compound & system & theory & remark & relative contribution of the named vibration to the band [%] \\
\hline
β-Si3N4(0001) with 6.0 NH2 and 6.0 NH per nm² & band of the wag of NH2 bonded to Hf and Si (one mode per cell) at the reacting site after the step N-H* + Hf(NMe2)4 → N-Hf(NMe2)3* + HNMe2, 1.5 nm² cell & r2SCAN+rVV10 & the product may have lower forms & 67 \\
α-cristobalite SiO2(101) with 4.9 single silanols per nm² & band of the bend of OH bonded to Hf and Si (one mode per cell) at the reacting site after the step Hf-O-H* + GaMe3 → Hf-O-GaMe2* + CH4 (earlier: HfCl4 binds at O-H and loses Cl as HCl, then H2O replaces the grafted group's Cl with OH, releasing HCl (three times)), 1.6 nm² cell & r2SCAN+rVV10 & the product may have lower forms & 70 \\
adsorbate-free Ru(0001) & band of the rock of CH3 bonded to C (the 3rd highest in wavenumber of 4 such; 2 modes per cell) at the reacting site before the step ZnEt* → Zn* + Et* (earlier: ZnEt2 dissociates at its bond to Et), 1.0 nm² supercell & r2SCAN+rVV10 & - & 67 \\